Mg3Hf2ZrIr3Al3 (Imm2) by LDA (remark: doubtful: it includes the strain energy of another functional's geometry) => energy relative to the composition-weighted average of MgZrIrAl and MgHfIrAl in their F-43m forms -0.117 meV/atom